First-principles data

Calculations on wolframite-type iron orthoniobate with r2SCAN meta-GGA yield a formation energy of -2.3 eV per atom.
With r2SCAN meta-GGA, we obtain for Mo6 Te8 Tl5 [Pm, #6] a formation energy of -0.3 eV per atom.
Calculations on S4 Sn1 Zn2 [I4̄2m, #121] with r²SCAN+rVV10 yield a volume of 22 Å³ per atom.
Calculations on strontium digermanide [Imma, #74] with r2SCAN meta-GGA yield a formation energy of -0.5 eV per atom.
With HSE06 hybrid DFT, we obtain for Al1 Cr1 O4 Zn1 [Imma, #74] a narrowing of the HSE06 gap on aligning the spins of 0.44 eV and a HSE06 gap with parallel spins of 4.61 eV.
Calculations on P1 Pb1 Pt3 [P4/nmm, #129] with r²SCAN+rVV10 yield a net magnetic moment of 0.0 μB per atom.
With G0W0 with the Wannier-Mott model (from r²SCAN), we obtain for P4 Ru1 Si4 [P1, #1] an energy of the lowest direct exciton by G0W0 and the Bethe-Salpeter equation of 2.37 eV.
With r2SCAN meta-GGA, we obtain for B1 Ir4 Mg2 Tm1 [P2/m, #10] a volume of 15 Å³ per atom.
With r²SCAN+U, we obtain for Bi1 Cr1 O4 [I4₁/a, #88] a calculated band gap of 0.0 eV.
With r2SCAN meta-GGA, we obtain for Ca1 Co1 Ga5 [P4/mmm, #123] a calculated band gap of 0.0 eV.
With r²SCAN, by a search for non-collinear orders, we obtain for Co1 Cu1 K1 S2 [I4̄m2, #119] a net moment with spins free to turn of 0.00 μB per formula unit.
Calculations on epsilon-bismuth trioxide with r²SCAN+rVV10 yield a shear modulus of 30 GPa and a Young's modulus of 70 GPa. Experiment gives Bi2O3 (β (tetragonal)) a Young's modulus of 90 GPa (490 nm film on fused quartz, (021) oriented, nanoindentation).
Calculations on F6 Pb1 Pd1 [R3̄, #148] with HSE06 under pressure (with r²SCAN's cells and pressures) yield a least direct HSE06 gap's slope with the logarithm of the volume of 2.03 eV.
With r²SCAN+rVV10, we obtain for barium diiodide [P3̄m1, #164] a calculated band gap of 3.9 eV.
With r²SCAN+rVV10, we obtain for Sb1 Se2 Te1 Tl3 [P3₁, #144] a bulk modulus of 21 GPa.
Calculations on As2 Be2 Mg1 [P3̄m1, #164] with r2SCAN meta-GGA yield a formation energy of -0.4 eV per atom.